the RPA on formation and cohesion (on r2SCAN's orbitals) gives TiPd3Pt4 (#139) (remark: from hcp Ti) an ACFDT-RPA formation energy of -0.48 eV per atom.
the RPA on formation and cohesion (on r2SCAN's orbitals) predicts that SrSiN2 (#14) has an ACFDT-RPA formation energy of -1.31 eV per atom and a cohesive energy in the random-phase approximation of 5.19 eV per atom.
the RPA on formation and cohesion (on r2SCAN's orbitals) predicts that Ca3Pt4Ge4 (Immm) has an ACFDT-RPA formation energy of -0.75 eV per atom and a cohesive energy in the random-phase approximation of 4.61 eV per atom.
the RPA on formation and cohesion (on r2SCAN's orbitals) gives Ti3SnO8 (#65) (remark: from hcp Ti and white Sn) an ACFDT-RPA formation energy of -2.86 eV per atom.